{"formula": "reaction NbCp(CO)2* → NbCp(CO)* + CO* on Si-terminated NbSi2(10-12)", "xc": "optB88-vdW//rev-vdW-DF2", "remark": "this method puts whole depositions too far uphill; the surface itself rearranges", "surface reaction energy ΔE, each adsorbate in its own cell [eV]": -0.52}